Computed values

HfO2: polar orthorhombic HfO2 with 2 O, 1 Zr and 2 H added, and 1 Hf removed, in charge state +2, structure f937c7; r²SCAN; energy from the start: -1.06 eV
Al2O3: α-Al2O3 with 1 C, 1 N and 1 O added, and 2 Al removed, in charge state −1, structure c38fe3; PBEsol; energy from the start: -1.92 eV
Si: the Si(001) surface with 1 B and 2 Si added, structure a95fce; PBEsol; energy from the start: -2.57 eV
MoS2: monolayer MoS2 with 1 C and 1 H added, and 3 S removed, structure 90d070; PBEsol; energy from the start: 0.43 eV